r2SCAN meta-GGA run on h-ZrRuP (P-62m), (11-21) surface, ending in 2 P over 2 Zr finished: work function = 3.9 eV
HSE06 hybrid DFT run on CaO2 (calcium dioxide) (C2/c, monoclinic), F(O) finished: transition level above valence band (+1/0) = 0.97 eV, transition level below conduction band (+1/0) = 4.20 eV, transition level above valence band (0/-1) = 1.55 eV, transition level below conduction band (0/-1) = 3.62 eV
r2SCAN+rVV10 run on NbOBr2 (niobium oxydibromide) (C2, monoclinic), V(Br)^{0}, Wyckoff position 4c at (0.13, 0.04, 0.07), Br-rich limit finished: defect formation energy = 3.0 eV
r2SCAN meta-GGA run on intermetallic Ca2Cu9Zn3 (C222, orthorhombic), V(Zn)^{0}, 2d position, fractional coordinates 0, 0, 0.5, Zn-rich chemical potential finished: unrelaxed formation energy = 1.81 eV, change of net moment = 0.0 μB
r2SCAN meta-GGA run on ZrFeP0.5Si0.5 (Pnma, orthorhombic), random solid solution finished: volume = 15 Å³ per atom
r2SCAN+rVV10 run on tin iridium selenide (SnIrSe4) (C2/m, monoclinic) finished: exfoliation energy = 25.8 meV/Å², exfoliation energy = 106 meV/atom, exfoliation energy from a better stacking = 31.9 meV/Å², layer states at Fermi level = 0.63 per eV per atom, layer work function = 5.97 eV
r2SCAN meta-GGA run on Ba7Nb(BO3)6 (R-3, rhombohedral), (10-10) slab, terminated by 2 O, with BaB2O beneath finished: surface energy = 0.8 J/m²
r2SCAN meta-GGA run on BaAg2SnS4 (I222), (011) surface, ending in half a plane of Ba over S finished: computed gap at face = 0.82 eV
r2SCAN meta-GGA run on Li2B10H10 (P6422), (10-11) surface, ending in H (out of BH4) over half a plane of H, B, LiH, BH3 (out of BH4) and B, from the bulk band edges finished: ionization potential = 6.9 eV
r2SCAN meta-GGA run on intermetallic CeNiSn (Pnma, orthorhombic) finished: energy of formation = -0.6 eV per atom
r2SCAN+rVV10 run on tantalum selenide (Ta5Se2) (I4/mmm, tetragonal), (0 0 1) slab, Se-terminated, with Ta beneath finished: surface energy = 0.3 J/m²
r2SCAN meta-GGA run on β-silver bismuth diselenide, (10-14) slab, AgBiSe2-terminated, with AgBiSe2 beneath, from the bulk band edges finished: electron affinity = 4.0 eV